Simulation summary

elementary step MoOF3* → MoOF2* + F* on O-covered Mo(110) with 10.7 preadsorbed O atoms per nm², periodic surface cell of 1.12 square nanometres; harmonic transition-state theory on optB88-vdW//rev-vdW-DF2 (remark: the same calculation in rev-vdW-DF2 missed its lab check on clean surfaces' barriers; the layer rearranges into a higher form than its reference, and a lower one may exist; an adsorbed state may be short-lived; the layer has a lower arrangement that the search missed); base-10 logarithm of the per-site reverse rate constant in s⁻¹ at 300 °C and unit coverages: 5.2
the reaction Al(CH3CH(CH2)CH3)I2* → AlI2* + CH3CH(CH2)CH3* on Al-terminated Al3Ti(110); harmonic transition-state theory on rev-vdW-DF2 (remark: this method missed its lab check on barriers); base-10 logarithm of the per-site reverse rate constant in s⁻¹ at 300 °C and unit coverages: 10.5; log10 of the reactive sticking coefficient at 300 °C: 0.0
reaction Co(tmeda)Cl2* → CoCl2* + tmeda* on Co(0001), tmeda: tetramethylethylenediamine; harmonic transition-state theory on r2SCAN+rVV10//rev-vdW-DF2 (remark: the same calculation in rev-vdW-DF2 missed its lab check on barriers; a lower path, on which other bonds change too, may exist; the barrier may be far too high, as the path may not begin at the reactant's lowest pose; it probably has a faster way to split; only an estimate, as no saddle converged); base-10 logarithm of the per-site reverse rate constant in s⁻¹ at 300 °C and unit coverages: 1.8; log10 of the reactive sticking coefficient at 300 °C: 0.0
elementary step WOI4* + * → WI4* + O* on W(110); harmonic transition-state theory on r2SCAN+rVV10//rev-vdW-DF2 (remark: the same calculation in rev-vdW-DF2 missed its lab check on barriers; no saddle, as the path falls straight to the products; a reactant or product has no intact minimum; further bonds break past the saddle); base-10 logarithm of the per-site reverse rate constant in s⁻¹ at 300 °C and unit coverages: 3.8
elementary step CH3CH2CH2CH3* + * → CH3CH2CH2CH2* + H* on Rh(211); harmonic transition-state theory on RPBE//rev-vdW-DF2; base-10 logarithm of the per-site reverse rate constant in s⁻¹ at 300 °C and unit coverages: 5.7; log10 of the reactive sticking coefficient at 300 °C: -11.6
the reaction Si2H6* → SiH3SiH2* + H* on Si-terminated CoSi2(111) precovered with 16.1 Si per nm², 1.12 nm² cell; harmonic transition-state theory on RPBE//rev-vdW-DF2; base-10 logarithm of the per-site reverse rate constant in s⁻¹ at 300 °C and unit coverages: 0.3; log10 of the reactive sticking coefficient at 300 °C: -10.3
reaction CpH* → (Cp)* + H* on Si-terminated tetragonal MoSi2(112); harmonic transition-state theory on RPBE//rev-vdW-DF2 (remark: the surface itself rearranges); base-10 logarithm of the per-site reverse rate constant in s⁻¹ at 300 °C and unit coverages: 6.7
the reaction PO* → O* + P* on Si-terminated PtSi(011) (axes b < a < c); harmonic transition-state theory on r2SCAN+rVV10//rev-vdW-DF2 (remark: the same calculation in rev-vdW-DF2 missed its lab check on barriers; the surface itself rearranges); base-10 logarithm of the per-site reverse rate constant in s⁻¹ at 300 °C and unit coverages: 9.0
Ir(111): SiH3OC(CH3)(CHC(CH3)(O))* -> SiH2OC(CH3)(CHC(CH3)(O))* + H*; harmonic transition-state theory on r2SCAN+rVV10//rev-vdW-DF2 (remark: the same calculation in rev-vdW-DF2 missed its lab check on barriers; a pose with a barely broken bond is lower; the barrier may be far too high, as the path may not begin at the reactant's lowest pose; it probably has a faster way to split; no saddle was found on the path; further bonds break past the saddle); base-10 logarithm of the per-site reverse rate constant in s⁻¹ at 300 °C and unit coverages: -10.5
the reaction Zn(C2H5)Cl* → ZnCl* + C2H5* on Ru(0001); harmonic transition-state theory on RPBE//rev-vdW-DF2 (remark: only an estimate, as no saddle converged; a reactant or product has no intact minimum); base-10 logarithm of the per-site reverse rate constant in s⁻¹ at 300 °C and unit coverages: 1.2
carbon-depositing step CHCC* → CHC* + C* on mixed aluminum/scandium-terminated Al3Sc(111); harmonic transition-state theory on r2SCAN+rVV10//rev-vdW-DF2 (remark: the same calculation in rev-vdW-DF2 missed its lab check on barriers; an adsorbed atom has sunk below the surface; a much lower path may exist); base-10 logarithm of the per-site reverse rate constant in s⁻¹ at 300 °C and unit coverages: 2.5
SiO* → O* + Si* on the Si-terminated (10-12) surface of TaSi2; harmonic transition-state theory on RPBE//rev-vdW-DF2 (remark: the surface itself rearranges); base-10 logarithm of the per-site reverse rate constant in s⁻¹ at 300 °C and unit coverages: 5.3
SiI3* → SiI2* + I* on C49 TiSi2(021) (Si-terminated, a < c < b setting); harmonic transition-state theory on RPBE//rev-vdW-DF2 (remark: an adsorbate has partly split; the surface itself rearranges; DFT didn't follow the whole path; the saddle is mainly another motion than the bond's breaking); base-10 logarithm of the per-site reverse rate constant in s⁻¹ at 300 °C and unit coverages: 5.2
surface reaction Al(C2H5)2* + TaCl5* ⟶ Al(C2H5)2Cl* + TaCl4* on the Al-terminated Al3Ta(110) slab; harmonic transition-state theory on RPBE//rev-vdW-DF2 (remark: the program warned about an electronic state); base-10 logarithm of the per-site reverse rate constant in s⁻¹ at 300 °C and unit coverages: -1.8
SiCl3OC(CH3)(CHC(CH3)(O))* → acac* + SiCl3* on Ni/Si-terminated NiSi(111), acac: acetylacetonate; harmonic transition-state theory on r2SCAN+rVV10//rev-vdW-DF2 (remark: the same calculation in rev-vdW-DF2 missed its lab check on barriers; only an estimate, as no saddle converged); base-10 logarithm of the per-site reverse rate constant in s⁻¹ at 300 °C and unit coverages: -6.2; log10 of the reactive sticking coefficient at 300 °C: 0.0
cleavage of one H atom from adsorbed N(CH3)2 to form CH3NCH2* and H* on the Sc/Si termination of ScSi(010) (axes chosen so that c < a < b); harmonic transition-state theory on optB88-vdW//rev-vdW-DF2 (remark: the same calculation in rev-vdW-DF2 missed its lab check on barriers; the program warned about an electronic state); base-10 logarithm of the per-site reverse rate constant in s⁻¹ at 300 °C and unit coverages: 6.1